Calculations on a 2D form of PdBr3 (space group C2/m) (2L) with optB88-vdW (remark: doubtful: the cells may differ in a second way, such as a distortion that only some of them made, so their differences needn't come from the stated change) yield a near-Fermi-level density of states (DOS, window half-width ≈ 0.2 eV) of 1.065 states/eV per atom.

With DFT-LDA, we obtain for a 2D form of KPb2C2O6F (space group P63/mmc) (1L nanosheet) a cleavage energy of 0.54 J m⁻².

With HSE06 hybrid DFT, we obtain for CdZn4Se2Te3 (space group Cm) an E_f of -0.69 eV per atom.

With r2SCAN+rVV10, we obtain for Zn on the Mn site (ZnMn) in SrMn2F6 (space group C2/m) (substitution level 1/8) (remark: not the ground state) a calculated maximum gap around the Fermi energy of 2.468 eV and a calculated E_LUMO − E_HOMO of 2.468 eV.

Calculations on the (100) face of CaAgAsO4 (space group I-4) (film 11.1 angstroms in thickness) with HSE06 hybrid DFT yield an electron affinity of 3.46 eV.

Calculations on a 2D form of Hf2TaSe6 (space group R-3) (2L) with rVV10 yield a cleavage energy of 0.45 J m⁻².

Calculations on the (001) face of Pb2SeTe (space group P4/nmm) (film 12.6 angstroms in thickness) with GGA-PBEsol yield an electron affinity of 3.94 eV.

Calculations on neutral interstitial O (O_i) in perovskite SrFeO3 (35 atoms/cell) with HSE06 hybrid DFT yield a near-Fermi-level density of states (DOS, window half-width ≈ 0.4 eV) of 0.073 states/eV per atom, a spin polarization near the Fermi level of 99.87 %, a net magnetic moment of the simulation cell (spin only) of 28 μB and a max. atomic spin moment m_s of 3.678 μB.

Calculations on the (010) face of PdGa3Sn (space group P21/m) (film 3.9 angstroms in thickness) with HSE06 hybrid DFT yield a calculated E_gap of 0.00 eV.

With HISS, we obtain for the (110) face of Co3PdNi2 (space group P4/mmm) (film 7.1 angstroms in thickness) a spin polarization near the Fermi level of 19.53 %.

With GGA-PBEsol, we obtain for the (11-20) face of Mg2Zn3S2Te3 (space group R3m) (film 4.2 angstroms in thickness) a valence band maximum below the vacuum level of 5.79 eV.

Calculations on NiFe (space group I41/amd) with HSE06 hybrid DFT yield a calculated E_gap of 0.00 eV.

Calculations on Sc4Rh2CuZn (space group R-3m) with HSE12s yield a near-Fermi-level density of states (DOS, window half-width ≈ 0.4 eV) of 0.511 states/eV per atom.

Calculations on Hg on the Al site (HgAl) in NbWAlC (space group P-3m1) (substitution level 1/8) with r2SCAN meta-GGA yield a near-Fermi-level density of states (DOS, window half-width ≈ 0.4 eV) of 0.394 states/eV per atom.

With HSE06 hybrid DFT, we obtain for a neutral Na-site vacancy (VNa) (site 3 of 3) in Na5H4F (space group R-3m) (pure-element reservoirs, 30-atom supercell) (remark: doubtful: it includes the strain energy of another functional's geometry) a formation energy of 3.64 eV.

With BEEF-vdW, we obtain for a neutral N interstitial in WGeAs (space group C2/m) (36-atom cell, from the pure elements) (remark: doubtful: it includes the strain energy of another functional's geometry) a formation energy of 1.93 eV.

Calculations on the (10-10) surface of MgPb2S3 (space group P-3m1) (13.8 Å film) with HSE06 hybrid DFT yield an average nearest-neighbor distance ⟨d_NN⟩ of 2.658 angstrom, a film thickness measured between the outermost atomic centers of 12.99 angstrom and a shortest interatomic distance d_min of 2.511 angstrom.

With GGA-PBEsol, we obtain for a neutral B vacancy (site 3 of 5) in LiB6C (space group Amm2) (64-atom cell) a calculated E_LUMO − E_HOMO of 0.000 eV.

With GGA-PBEsol, we obtain for the (101) face of LaAgF4 (space group P4/mmm) (film 9.9 angstroms in thickness) a surface energy of 0.36 J m⁻².

With B3PW91, we obtain for P substituting for O (site 1 of 4) in PbB4O7 (space group Pmn21) (1 in 28) a calculated maximum gap around the Fermi energy of 2.091 eV, a calculated E_LUMO − E_HOMO of 2.091 eV, a net magnetic moment of the simulation cell (spin only) of 1 μB and a max. atomic spin moment m_s of 0.377 μB.

With r2SCAN meta-GGA, we obtain for Ta on the Mo site (TaMo) in alpha-MoB2 (substitution level 1/8) a near-Fermi-level density of states (DOS, window half-width ≈ 0.4 eV) of 0.455 states/eV per atom.

Calculations on Ge on the In site (GeIn) in Co4InSe8 (space group F-43m) (substitution level 1/4) with optB88-vdW yield a near-Fermi-level density of states (DOS, window half-width ≈ 0.4 eV) of 0.612 states/eV per atom.

Calculations on the (11-20) face of TaCo2NiSi5 (space group P3m1) (film 5.7 angstroms in thickness) with HSE06 hybrid DFT yield a calculated E_gap of 0.00 eV.

Calculations on the (110) face of HfTi4C5 (space group C2/m) (film 8.8 angstroms in thickness) with rev-vdW-DF2 yield a WF of 4.13 eV.